Simulation summary

[a learned potential, which relaxed it where DFT didn't] RuTa (Pm-3m): MLIP-relaxed volume = 15.63 Å³ per atom, MLFF formation energy at the MLFF-optimized geometry = -0.307 eV per atom, energy above hull after MLIP-only relaxation = 90 meV atom⁻¹
[a learned potential, which relaxed it where DFT didn't] HgPdBa (P213): MLIP-relaxed volume = 29.83 Å³ per atom, MLFF formation energy at the MLFF-optimized geometry = -0.550 eV per atom, energy above hull after MLIP-only relaxation = 106 meV atom⁻¹
[a learned potential, which relaxed it where DFT didn't] LiPtO3 (R3c): MLIP-relaxed volume = 9.57 Å³ per atom, MLFF formation energy at the MLFF-optimized geometry = -0.946 eV per atom, energy above hull after MLIP-only relaxation = 166 meV atom⁻¹
[a learned potential, which relaxed it where DFT didn't] AlAuNa (Cmcm): MLIP-relaxed volume = 20.87 Å³ per atom, MLFF formation energy at the MLFF-optimized geometry = -0.264 eV per atom, energy above hull after MLIP-only relaxation = 48 meV atom⁻¹
[a learned potential, which relaxed it where DFT didn't] Ta2PTe2 (R-3m): MLIP-relaxed volume = 22.56 Å³ per atom, MLFF formation energy at the MLFF-optimized geometry = -0.613 eV per atom, energy above hull after MLIP-only relaxation = 89 meV atom⁻¹
[a learned potential, which relaxed it where DFT didn't] BeScC (P-6m2): MLIP-relaxed volume = 10.06 Å³ per atom, MLFF formation energy at the MLFF-optimized geometry = -0.577 eV per atom, energy above hull after MLIP-only relaxation = -62 meV atom⁻¹
[a learned potential, which relaxed it where DFT didn't] Tl2LaTe2 (R-3m): MLIP-relaxed volume = 35.49 Å³ per atom, MLFF formation energy at the MLFF-optimized geometry = -0.810 eV per atom, energy above hull after MLIP-only relaxation = 203 meV atom⁻¹
[a learned potential, which relaxed it where DFT didn't] YSrTe2 (P63/mmc): MLIP-relaxed volume = 31.81 Å³ per atom, MLFF formation energy at the MLFF-optimized geometry = -1.708 eV per atom, energy above hull after MLIP-only relaxation = 82 meV atom⁻¹
[a learned potential, which relaxed it where DFT didn't] LuRhBeSi2 (P4/nmm): MLIP-relaxed volume = 14.99 Å³ per atom, MLFF formation energy at the MLFF-optimized geometry = -0.709 eV per atom, energy above hull after MLIP-only relaxation = 60 meV atom⁻¹
[a learned potential, which relaxed it where DFT didn't] Zn2Si2P2O11 (C2): MLIP-relaxed volume = 14.10 Å³ per atom
[a learned potential, which relaxed it where DFT didn't] ZrLaP2 (R-3m): MLIP-relaxed volume = 21.91 Å³ per atom, MLFF formation energy at the MLFF-optimized geometry = -1.608 eV per atom, energy above hull after MLIP-only relaxation = 33 meV atom⁻¹
[a learned potential, which relaxed it where DFT didn't] RhTi2B2 (Cmmm): MLIP-relaxed volume = 10.93 Å³ per atom, MLFF formation energy at the MLFF-optimized geometry = -0.909 eV per atom, energy above hull after MLIP-only relaxation = 22 meV atom⁻¹
[a learned potential, which relaxed it where DFT didn't] RhLaNaH6 (Pmmm): MLIP-relaxed volume = 10.59 Å³ per atom, MLFF formation energy at the MLFF-optimized geometry = -0.434 eV per atom, energy above hull after MLIP-only relaxation = 40 meV atom⁻¹
[a learned potential, which relaxed it where DFT didn't] Nb3AgAsTe3 (P21/m): MLIP-relaxed volume = 21.25 Å³ per atom, MLFF formation energy at the MLFF-optimized geometry = -0.491 eV per atom, energy above hull after MLIP-only relaxation = 79 meV atom⁻¹
[a learned potential, which relaxed it where DFT didn't] BiSbTe (P4/nmm): MLIP-relaxed volume = 30.01 Å³ per atom, MLFF formation energy at the MLFF-optimized geometry = 0.055 eV per atom, energy above hull after MLIP-only relaxation = 166 meV atom⁻¹
[a learned potential, which relaxed it where DFT didn't] PdLi2B (F-43m): MLIP-relaxed volume = 10.34 Å³ per atom, MLFF formation energy at the MLFF-optimized geometry = -0.021 eV per atom, energy above hull after MLIP-only relaxation = 306 meV atom⁻¹
[a learned potential, which relaxed it where DFT didn't] Pd2K3H10 (P4/mmm): MLIP-relaxed volume = 14.52 Å³ per atom, MLFF formation energy at the MLFF-optimized geometry = -0.105 eV per atom, energy above hull after MLIP-only relaxation = 117 meV atom⁻¹
[a learned potential, which relaxed it where DFT didn't] Bi3AgBa2 (I4mm): MLIP-relaxed volume = 34.08 Å³ per atom, MLFF formation energy at the MLFF-optimized geometry = -0.699 eV per atom, energy above hull after MLIP-only relaxation = 71 meV atom⁻¹
[a learned potential, which relaxed it where DFT didn't] WTc (Pm-3m): MLIP-relaxed volume = 15.01 Å³ per atom, MLFF formation energy at the MLFF-optimized geometry = 0.068 eV per atom, energy above hull after MLIP-only relaxation = 68 meV atom⁻¹
[a learned potential, which relaxed it where DFT didn't] Al3Ba4 (P63/m): MLIP-relaxed volume = 40.97 Å³ per atom, MLFF formation energy at the MLFF-optimized geometry = -0.122 eV per atom, energy above hull after MLIP-only relaxation = 103 meV atom⁻¹
[a learned potential, which relaxed it where DFT didn't] Sc2Te (R3m): MLIP-relaxed volume = 25.67 Å³ per atom, MLFF formation energy at the MLFF-optimized geometry = -0.705 eV per atom, energy above hull after MLIP-only relaxation = 202 meV atom⁻¹
[a learned potential, which relaxed it where DFT didn't] AlBe3Pd2Co2 (P4/mmm): MLIP-relaxed volume = 10.57 Å³ per atom, MLFF formation energy at the MLFF-optimized geometry = -0.498 eV per atom, energy above hull after MLIP-only relaxation = 53 meV atom⁻¹
[a learned potential, which relaxed it where DFT didn't] Rh8Mg4As3 (Pm-3m): MLIP-relaxed volume = 14.36 Å³ per atom, MLFF formation energy at the MLFF-optimized geometry = -0.399 eV per atom, energy above hull after MLIP-only relaxation = 177 meV atom⁻¹
[a learned potential, which relaxed it where DFT didn't] Bi2PbCa (P4/mmm): MLIP-relaxed volume = 29.91 Å³ per atom, MLFF formation energy at the MLFF-optimized geometry = -0.436 eV per atom, energy above hull after MLIP-only relaxation = 19 meV atom⁻¹